| Formula | Case | Functional | Remark | Result |
|---|---|---|---|---|
| (101) face of alpha-cristobalite SiO2 carrying 4.9 hydroxyls per square nanometre as single silanols | Si atom (in C6H18ClGaSbSi2; bonded to 3 C and Sb; one of 2 alike) of the adsorbed product of the step O-GaCl2* + Sb(SiMe3)3 → O-GaCl(Sb(SiMe3)2)* + SiMe3Cl (earlier: GaCl3 monomer binds at O-H and loses Cl as HCl), coverage 0.61 per nm² | HSE06 ΔSCF on r2SCAN+rVV10 geometries | its lab check passed, but had no case like this; the product may have lower forms; less sure, as electrons probably drifted into a level that the hole pulls down | Si 2p3/2 binding energy (referenced to the vacuum level of the adsorbate-free surface, calibrated to one measured line) 105.51 eV; Si 2p3/2 CLS relative to the substrate component -3.18 eV |
| Cl-covered Si(100)-p(2×1) with all dimers doubly occupied (one Cl per dimer Si) | Si atom (in F2Si; bonded to 2 F, and to Cl and Si of the surface) of reacted SiF2 (turned into ClF2Si (with Cl from the slab, on Si)), coverage 0.85 per nm² | r2SCAN ΔSCF on r2SCAN+rVV10 geometries | its lab check passed, but had no case like this; other products may be lower | Si 2p3/2 binding energy (referenced to the vacuum level of the adsorbate-free surface, calibrated to one measured line) 108.07 eV; Si 2p3/2 CLS relative to the substrate component 3.15 eV; Si 2p3/2 BE shift from the substrate line (initial-state part only) 1.68 eV; final-state relaxation term in BE(Si 2p3/2) − BE(substrate Si 2p3/2) 1.47 eV |
| clean β-Si3N4(0001) surface | surface Si atom (bonded to 3 N, and to Mo of the adsorbate; 0.1 Å below the adsorbate-free surface's top heavy atom) beside reacted Mo(CO)6 (split into C5MoO5 (on N and Si) and CO (on N and Si)), coverage 0.67 per nm² | PBEsol ΔSCF on r2SCAN+rVV10 geometries | its lab check passed, but had no case like this; the surface is metastable, as it has a lower form; other products may be lower | Si 2p3/2 binding energy (referenced to the vacuum level of the adsorbate-free surface, calibrated to one measured line) 106.29 eV; Si 2p3/2 CLS relative to the substrate component -0.43 eV |
| (2×1)-reconstructed Si0.5Ge0.5(100) with each dimer atom capped by a single H | surface Si atom (bonded to H, Si and Ge, and to S of the adsorbate; 0.1 Å above the adsorbate-free surface's top heavy atom) beside adsorbed atomic S, coverage 0.82 per nm² | PBEsol ΔSCF on r2SCAN+rVV10 geometries | its lab check passed, but had no case like this; one random arrangement of the alloy; a bond of the surface opens | Si 2p3/2 binding energy (referenced to the vacuum level of the adsorbate-free surface, calibrated to one measured line) 104.69 eV; Si 2p3/2 CLS relative to the substrate component 0.61 eV |